DFT results

crystal; space group; system; theory; result
Tl3CrBrCl4; P4/mbm; -; r²SCAN+U+rVV10; D_calc 5.69 g/cm3
CaNiSi; Pnma; -; PBE; "D_calc 4.07 g/cm3; formation energy ΔEcp relative to the most competing phases 59 meV per atom; cohesive energy 4.26 eV per atom; electronic DOS g(EF) 0.60 per eV per atom"
Gd3O4F; R-3m; -; r2SCAN; "D_calc 8.21 g/cm3; formation energy ΔEcp relative to the most competing phases 26 meV per atom; cohesive energy 6.88 eV per atom"
Cs2Ag2MnTe4; C222; -; r2SCAN; "D_calc 5.40 g/cm3; formation energy ΔEcp relative to the most competing phases 67 meV per atom; cohesive energy 2.81 eV per atom; electronic DOS g(EF) 0.47 per eV per atom"
HfFe4P12; Im-3; -; r2SCAN; "D_calc 5.60 g/cm3; cohesive energy 4.29 eV per atom; electronic DOS g(EF) 0.051 per eV per atom"
MnFeIr4; P4/mmm; -; PBE; "D_calc 17.81 g/cm3; formation energy ΔEcp relative to the most competing phases 27 meV per atom; cohesive energy 6.49 eV per atom; electronic DOS g(EF) 0.87 per eV per atom"
VWCl6; P2/m; -; r²SCAN+U+rVV10; "D_calc 3.93 g/cm3; formation energy ΔEcp relative to the most competing phases 6 meV per atom"
CsRbPa2Se6; P4/mmm; -; r2SCAN; "D_calc 5.74 g/cm3; formation energy ΔEcp relative to the most competing phases 0 meV per atom; cohesive energy 4.57 eV per atom"
Li3Mn2Sn2; Cmmm; -; r2SCAN; "D_calc 2.87 g/cm3; formation energy ΔEcp relative to the most competing phases 537 meV per atom; cohesive energy 2.28 eV per atom; electronic DOS g(EF) 0.50 per eV per atom"
La6PtI10; P-1; -; r²SCAN+rVV10; "D_calc 5.38 g/cm3; cohesive energy 4.31 eV per atom"
CsFeF3; C2/c; -; r²SCAN+U; "D_calc 4.43 g/cm3; formation energy ΔEcp relative to the most competing phases 39 meV per atom"
RbPt2Te2; I4/mmm; without spin polarization; r2SCAN; "D_calc 8.71 g/cm3; cohesive energy 3.73 eV per atom; electronic DOS g(EF) 0.78 per eV per atom"